{"compound": "zinc-blende BAs", "system": "N interstitial defect (N_i), defect charge of -1", "method": "GGA-PBEsol", "remark": "from a small supercell, whose images affect the defect strongly; rough, as an atom is too loosely held to be harmonic; rough, as it relaxed to another structure than r2SCAN's; that move may be an artifact of one k-point; rough, as its distortion may be an artifact of one k-point", "bond-stretching force constant k between N and its nearest B neighbor [eV/Å²]": 31.4, "bond-stretching force constant k between N and its nearest As neighbor [eV/Å²]": 25.6, "bond-stretching force constant between nitrogen and its 2nd closest arsenic atom [eV/Å²]": 2.9, "bond-stretching force constant between nitrogen and its 2nd closest boron atom [eV/Å²]": 1.9}